Simulation summary

Pb₂CGe in R3m
functional: PBEsol
volume per atom: 24.7 Å^3/atom